{"formula": "isolated Co adatom at the A-type step (square microfacet) of Zr(0001)", "xc": "RPBE", "remark": "the same calculation in r2SCAN+rVV10 missed its lab check on barriers; functionals disagree on its spin; the slab's magnetism may be an artefact", "Ehrlich–Schwöbel barrier via atomic exchange (saddle-point energy at the step minus that on the terrace) [eV]": -0.059}